Calculated properties

Calculations on a surface Cu atom (bonded to 2 O, and to Cl of the adsorbate; level with the adsorbate-free surface's top heavy atom) beside reacted Si2Cl6 (split into Cl4Si2 (on Cu and O) and 2 × Cl (on Cu)) on clean Cu2O(111) (surface coverage 0.81 nm⁻²) with HSE06 ΔSCF on r²SCAN+rVV10 geometries (remark: its lab check passed, but had no case like this; another termination may be more stable; the surface is metastable, as it has a lower form; its calibration, in a metal, may not carry over; other products may be lower; less sure, as electrons probably drifted into a level that the hole pulls down; less sure for a transition metal in a compound) yield a core-level Cu 2p3/2 binding energy (from the vacuum level of the adsorbate-free surface, calibrated to one measured line) of 937.31 eV.
Calculations on a surface Cu atom (bonded to 9 Cu, and to B and Cl of the adsorbate; 0.1 Å above the adsorbate-free surface's top heavy atom) beside the adsorbed product of the step BCl3 → BCl2* + Cl* on adsorbate-free Cu (111) facet (surface coverage 1.14 nm⁻²) with RPBE ΔSCF on r²SCAN+rVV10 geometries (remark: its lab check passed, but had no case like this; the product may have lower forms) yield a core-level Cu 2p3/2 binding energy (from the Fermi level, calibrated to one measured line) of 932.69 eV and a core-level Cu 2p3/2 binding-energy shift (relative to the substrate's own line) of -0.12 eV.